{"formula": "C₇H₆CuIN₄", "sg": "C2", "xc": "r2SCAN+rVV10", "1s-projected electron count per H site in the occupied bands": 0.6, "centroid of the occupied H 1s PDOS (E_VBM = 0) [eV]": -7.59, "5p-projected electron count per I site in the occupied bands": 5.6, "centroid of the occupied I 5p PDOS (E_VBM = 0) [eV]": -2.43}